Computed values

BaLaNiSe3 (#63) was studied in r2SCAN+rVV10, where its distance to the next valence band of its spin equals 0.01 eV.
TiFeRuSn (#216) was studied in r²SCAN, where its distance to the next valence band of its spin equals 0.00 eV.